Calculated properties

At the DFT (PBE) level, elemental mercury [No. 191] (remark: doubtful) shows a Drude plasma energy (mean over directions) of 3.576 eV, a Drude plasma energy (in the basal plane) of 3.914 eV, a Drude plasma energy (along c) of 2.778 eV, a resistivity times mean free path, ρλ (mean over directions) of 39.47 10⁻¹⁶ Ω m², a resistivity times mean free path, ρλ (in the basal plane) of 34.55 10⁻¹⁶ Ω m² and a resistivity times mean free path, ρλ (along c) of 55.20 10⁻¹⁶ Ω m².
According to GFN1-xTB (tight binding), GeSi$_4$C$_5$ [No. 82] (cell parameters taken from SnSi$_4$C$_5$) has a computed band gap of 2.10 eV.
At the PBE0@PBE level, PtHfS$_4$ [No. 10] shows a computed band gap of 1.83 eV.
At the DFT (PBE) level, MoHfN$_2$ [No. 187] shows a volume of 11.0 Å³/atom.
At the MACE-MPA-0 (machine-learned potential) level, AuLi$_2$ [No. 140] shows a volume of 18.6 Å³/atom.
At the DFT (r2SCAN) level, Ge7SeTe6 [R3] (-2.4% biaxial strain in the (0001) plane) shows a strain normal to the (0001) plane of 3.812 %.
At the hybrid DFT (HSE06) level, an atomically thin sheet of zirconium(IV) sulfide shows a computed smallest direct gap of 2.537 eV.
At the rigid-ion Morse (force field) level, SnSi2O6 [C2] shows a volume of 14.8 Å³/atom.